Simulation summary

We ran rev-vdW-DF2 on the band of the C-H stretch of CH2 bonded to two C (the higher in wavenumber of 2 such; one mode per cell) at the reacting site after the step Ru(chd)(CO)3 → Ru(chd)(CO)2* + CO (chd = 1,3-cyclohexadiene) on low-cristobalite SiO2(101) (single-silanol coverage: 4.9 nm⁻²) (slab model with a cell area of 1.6 nm²) (remark: not checked against measurements; the product may have lower forms) and found that its infrared band strength per cell for out-of-plane polarisation is 0.9 km/mol.